Simulation summary

With HSE06, we obtain for Ga on Si's site next to interstitial O in 4H-SiC (space group P63mc) (in its lowest form at each charge) (remark: the pair may not be bound; not checked against measurements) a transition level above the valence band top at a hydrostatic volume change of -1.5% (0/-1) of 1.546 eV, a transition level above the valence band top at a hydrostatic volume change of +1.5% (0/-1) of 1.542 eV, a transition level above the valence band top at -2% biaxial strain in the (001) plane (0/-1) of 1.902 eV, a transition level above the valence band top at +2% biaxial strain in the (001) plane (0/-1) of 1.161 eV, a transition level above the valence band top at -1% strain under uniaxial stress along [100] in the most favourable orientation (0/-1) of 1.465 eV and a transition level above the valence band top at +1% strain under uniaxial stress along [100] in the most favourable orientation (0/-1) of 1.406 eV.